Computed values

compound, symmetry, system, method, energy relative to the Pm order with 30% unlike pairs [meV/atom]
Bi₂GaSbTe₆, Pm, "Pm site ordering, fraction of unlike pairs = 50%", rVV10, -2.816